DFT results

MgSr3Ge2O8 (C2/c) by r²SCAN → average on-site force constant of Sr 110 N/m, average on-site force constant of Mg 156 N/m, average on-site force constant of Ge 611 N/m, average on-site force constant of O 219 N/m